[r²SCAN] Nb in Im-3m, No. 229, tensile loading in the [111] direction, uniaxial stress state: spacing of the Nb-Nb neighbours stretched most by the load at 0% strain in tension = 2.861 Å, spacing of the Nb-Nb neighbours stretched most by the load at 1% strain in tension = 2.889 Å, spacing of the Nb-Nb neighbours stretched most by the load at 2.5% strain in tension = 2.932 Å, spacing of the Nb-Nb neighbours stretched most by the load at 3.8% strain in tension = 2.968 Å, spacing of the Nb-Nb neighbours stretched most by the load at 4.4% strain in tension = 2.986 Å, spacing of the Nb-Nb neighbours stretched most by the load at 5% strain in tension = 3.004 Å